## F10Hg3O4STa2 (space group Fdd2)
HSE06 results
calculated direct gap Eg^dir: 3.66 eV
calculated fundamental gap including spin–orbit effects: 3.67 eV
calculated smallest same-k valence-to-conduction gap with SOC: 3.68 eV

## GeHMnNd (space group P4/nmm)
r²SCAN results
principal EFG component Vzz at the Mn site: 1.04 ×10²¹ V/m²
EFG asymmetry parameter η at the Mn site: 0.00
magnitude of the Mn quadrupole coupling constant: 8.30 MHz
Mn NQR frequency ν_NQR (highest line): 2.49 MHz
principal EFG component Vzz at the Ge site: 4.72 ×10²¹ V/m²
EFG asymmetry parameter η at the Ge site: 0.00

## C12H14O16Zn3 (space group P-1)
r²SCAN+rVV10 results
incompressibility: 21 GPa

## BaCaGaGe (space group Amm2)
r²SCAN results
reflectance trough wavelength: 440 nm
reflectance at the local minimum of the reflection spectrum: 38 %

## lanthanum gold gallium silicide LaAu2GaSi (space group P4/nmm)
r²SCAN results
volume-normalized absorption cross section of a small nanosphere in water (400–700 nm): 17 μm²/μm³
volume-normalized absorption cross section of a small nanosphere in water (700–1350 nm): 8.1 μm²/μm³

## C9H10AgNO2 (space group P21)
r²SCAN+rVV10 results
elastic tensor component C11: 88.3 GPa
elastic tensor component C12: 13.5 GPa
elastic tensor component C13: 8.7 GPa
elastic tensor component C22: 21.0 GPa
elastic tensor component C23: 14.2 GPa
elastic tensor component C33: 18.5 GPa

## NiSe4Ta2Te (space group Cmcm)
r²SCAN+rVV10 results
N_3d(EF) of Ni in states/(eV·Ni atom): 0.27
N_5d(EF) of Ta in states/(eV·Ta atom): 0.49
N_5s(EF) of Te in states/(eV·Te atom): 0.003
N_5p(EF) of Te in states/(eV·Te atom): 0.19
N_4p(EF) of Se in states/(eV·Se atom): 0.078

## C32H28CaO14PbS4 (space group C2/m)
r²SCAN+rVV10 results
hole mass along an axis tilted 7° from [10−1]: 9.2 mₑ
hole mass along an axis tilted 14° from [101]: 38 mₑ